[r2SCAN meta-GGA] hexagonal Ta3C2N (P63/mmc): ΔEf = -0.89 eV/atom